Calculated properties

The reaction O-H* + Mo(NtBu)2(NMe2)2 → O-Mo(NtBu)2(NMe2)* + HNMe2 (Mo(NtBu)2(NMe2)2 = bis(tert-butylimido)bis(dimethylamido)molybdenum) at a full inhibitor layer of bis(dimethylamino)dimethylsilane (bound by SiMe2(NMe2)2 + H* → SiC4H12N* + C2H7N; 1.8 per nm²) on a-Al2O3 with a surface OH coverage of 7.2 per nm² (1.11 nm² cell, gas at 10 Pa) was studied in transition-state theory on r2SCAN+rVV10 (remark: not checked against measurements; an unconfirmed saddle; crowded by its periodic images; one patch of a glass that a learned potential made; the slab has a lower form; with estimated vibrations), where its Arrhenius activation energy of the reaction from the adsorbed state (250 °C) equals 1.14 eV, its log10 of the prefactor of the reaction from the adsorbed state in s⁻¹ (250 °C) equals 9.5 and its log10 of the rate constant of the reaction from the adsorbed state in s⁻¹ (250 °C) equals -1.5. The reaction C3H9OSi* + H2O → C3H10OSi + OH* at a full inhibitor layer of (diethylamino)trimethylsilane (bound by SiMe3(NEt2) + H* → SiC3H9* + C4H11N; 2.5 per nm²) on amorphous HfO2 with 6.7 OH per nm² (1.19 nm² cell, gas at 10 Pa) was studied in transition-state theory on rev-vdW-DF2//r2SCAN+rVV10 (remark: r2SCAN+rVV10 missed its lab check on layers' densities and losses; one patch of a glass that a learned potential made), where its Arrhenius activation energy of the reaction from the adsorbed state (250 °C) equals 0.81 eV, its log10 of the rate constant of the reaction from the adsorbed state in s⁻¹ (250 °C) equals 4.2, its log10 of the reverse rate constant in s⁻¹ (250 °C) equals 12.5 and its log10 of the reaction probability per collision (250 °C) equals -5.1. Within transition-state theory on rev-vdW-DF2//r2SCAN+rVV10, the reaction RuO4 → Ru* + O* + O* + O* + O* on clean (110) surface of molybdenum (1.12 nm² cell, gas at 10 Pa) (remark: this method missed its lab check on sticking probabilities) is found to have a Arrhenius activation energy of the reaction from the adsorbed state (250 °C) of 2.63 eV, a log10 of the rate constant of the reaction from the adsorbed state in s⁻¹ (250 °C) of -11.4, a log10 of the reverse rate constant in s⁻¹ (250 °C) of -57.6 and a log10 of the reaction probability per collision (250 °C) of 0.0. The reaction HfI4 → HfI3* + I* at a full inhibitor layer of acetic acid (bound by AcOH → C2H3O2* + ½ H2; 6.7 per nm²), less one molecule per cell, on clean (111) surface of copper (1.48 nm² cell, gas at 10 Pa) was studied in transition-state theory on rev-vdW-DF2//r2SCAN+rVV10 (remark: not checked against measurements; from a constrained structure, not a true saddle; the inhibitors move aside, over an unknown barrier; the top may be a constrained point on the way into the layer; with estimated vibrations), where its Arrhenius activation energy of the reaction from the adsorbed state (250 °C) equals 0.85 eV, its log10 of the rate constant of the reaction from the adsorbed state in s⁻¹ (250 °C) equals 5.9, its log10 of the reverse rate constant in s⁻¹ (250 °C) equals -11.4 and its log10 of the reaction probability per collision (250 °C) equals -7.4. Within transition-state theory on r2SCAN+rVV10, the reaction O-H* + Hf(NMe2)4 → O-Hf(NMe2)3* + HNMe2 (Hf(NMe2)4 = tetrakis(dimethylamido)hafnium) at a full inhibitor layer of 3-hexyne (bound by hexyne + H* → C6H11*; 2.8 per nm²) on Cu native-oxide surrogate, Cu2O(100) with 5.6 bridging OH per square nanometer (1.43 nm² cell, gas at 10 Pa) (remark: not checked against measurements; with estimated vibrations) is found to have a Arrhenius activation energy of the reaction from the adsorbed state (250 °C) of 1.71 eV, a log10 of the prefactor of the reaction from the adsorbed state in s⁻¹ (250 °C) of 9.9, a log10 of the rate constant of the reaction from the adsorbed state in s⁻¹ (250 °C) of -6.6, a log10 of the reverse rate constant in s⁻¹ (250 °C) of 11.6 and a log10 of the reaction probability per collision (250 °C) of -21.1. The reaction HfCl4 → HfCl3* + Cl* at a full inhibitor layer of C6H6 (bound by C6H6 → C6H5* + ½ H2; 2.7 per nm²) on clean (110) surface of tungsten (1.48 nm² cell, gas at 10 Pa) was studied in transition-state theory on optB88-vdW//r2SCAN+rVV10 (remark: not checked against measurements; from a constrained structure, not a true saddle; the top may be a constrained point on the way into the layer; with estimated vibrations), where its Arrhenius activation energy of the reaction from the adsorbed state (250 °C) equals 0.30 eV, its log10 of the rate constant of the reaction from the adsorbed state in s⁻¹ (250 °C) equals 10.2, its log10 of the reverse rate constant in s⁻¹ (250 °C) equals 12.4 and its log10 of the forward rate per site in s⁻¹, ignoring the reverse reaction (250 °C) equals 2.0. The reaction HfCp(NMe2)3 → C11H22HfN3* + H* (by C-H scission; HfCp(NMe2)3 = (cyclopentadienyl)tris(dimethylamido)hafnium) at a full inhibitor layer of 1-hexyne (bound by BuCCH → C6H9* + ½ H2; 6.3 per nm²) on clean (0001) surface of ruthenium (1.57 nm² cell, gas at 10 Pa) was studied in transition-state theory on rev-vdW-DF2//r2SCAN+rVV10 (remark: not checked against measurements; from a constrained structure, not a true saddle; with estimated vibrations), where its Arrhenius activation energy of the reaction from the adsorbed state (250 °C) equals 8.74 eV, its log10 of the rate constant of the reaction from the adsorbed state in s⁻¹ (250 °C) equals -75.8 and its log10 of the reaction probability per collision (250 °C) equals -90.9. Within transition-state theory on ωB97M-V//r2SCAN+rVV10, the reaction O-H* + AlMe3 → O-AlMe2* + CH4 (AlMe3 = trimethylaluminium) on methylated amorphous SiO2 with 2.8 Si-CH3/nm² and 1.4 OH/nm² (model of SiOCH) (1.45 nm² cell, gas at 10 Pa) (remark: r2SCAN+rVV10 missed its lab check on sticking probabilities; one patch of a glass that a learned potential made; the slab may have a lower form) is found to have a Arrhenius activation energy of the reaction from the adsorbed state (250 °C) of 0.44 eV, a log10 of the rate constant of the reaction from the adsorbed state in s⁻¹ (250 °C) of 8.5, a log10 of the reverse rate constant in s⁻¹ (250 °C) of -5.5 and a log10 of the reaction probability per collision (250 °C) of -0.8. Within transition-state theory on optB88-vdW//r2SCAN+rVV10, the reaction Mo(MeCp)(CO)2(NO) → O* + C8H7MoNO2* (Mo(MeCp)(CO)2(NO) = dicarbonyl(methylcyclopentadienyl)(nitrosyl)molybdenum) at a full inhibitor layer of acetic acid (bound by AcOH → C2H3O2* + ½ H2; 5.6 per nm²), less one molecule per cell, on bare TiN(100) (1.78 nm² cell, gas at 10 Pa) (remark: not checked against measurements; its electronic state is in doubt; with estimated vibrations) is found to have a Arrhenius activation energy of the reaction from the adsorbed state (250 °C) of 0.53 eV, a log10 of the rate constant of the reaction from the adsorbed state in s⁻¹ (250 °C) of 8.0 and a log10 of the reverse rate constant in s⁻¹ (250 °C) of -3.3. The reaction [C4H9S]* + HfCl4 → Cl* + [C4H9S]HfCl3 at a full inhibitor layer of butanethiol (bound by BuSH + OH* → C4H9S* + H2O; 5.2 per nm²) on amorphous InGaZnO4 with 6.9 OH per nm² (1.16 nm² cell, gas at 10 Pa) was studied in transition-state theory on optB88-vdW//r2SCAN+rVV10 (remark: not checked against measurements; from a constrained structure, not a true saddle; one patch of a glass that a learned potential made; the slab has a lower form; with estimated vibrations), where its Arrhenius activation energy of the reaction from the adsorbed state (250 °C) equals 0.27 eV, its log10 of the rate constant of the reaction from the adsorbed state in s⁻¹ (250 °C) equals 10.6 and its log10 of the reaction probability per collision (250 °C) equals -3.7. The reaction BuSH → SBu* + H* (by S-H scission, opening one of the surface's Si-Si bonds; BuSH = butanethiol) on Si(100)-(2×1):H with one H per dimer atom (1.18 nm² cell, gas at 10 Pa) was studied in transition-state theory on ωB97M-V//r2SCAN+rVV10 (remark: r2SCAN+rVV10 missed its lab check on sticking probabilities), where its Arrhenius activation energy of the reaction from the adsorbed state (250 °C) equals 1.51 eV, its log10 of the rate constant of the reaction from the adsorbed state in s⁻¹ (250 °C) equals -2.3, its log10 of the reverse rate constant in s⁻¹ (250 °C) equals -6.2 and its log10 of the reaction probability per collision (250 °C) equals -15.4. The reaction [C4H8O]H* + Hf(NMe2)4 → [C4H8O]Hf(NMe2)3* + HNMe2 (Hf(NMe2)4 = tetrakis(dimethylamido)hafnium) at a full inhibitor layer of butanal (bound by butanal + H* → C4H9O*; 3.0 per nm²) on hydroxylated m-ZrO2(-111) with 4.5 × 10¹⁴ bridging OH/cm² (1.33 nm² cell, gas at 10 Pa) was studied in transition-state theory on r2SCAN+rVV10 (remark: not checked against measurements; from a constrained structure, not a true saddle; the top may be a constrained point on the way into the layer; with estimated vibrations), where its Arrhenius activation energy of the reaction from the adsorbed state (250 °C) equals 0.71 eV, its log10 of the prefactor of the reaction from the adsorbed state in s⁻¹ (250 °C) equals 7.7, its log10 of the rate constant of the reaction from the adsorbed state in s⁻¹ (250 °C) equals 0.9, its log10 of the reverse rate constant in s⁻¹ (250 °C) equals 3.7 and its log10 of the reaction probability per collision (250 °C) equals -11.7.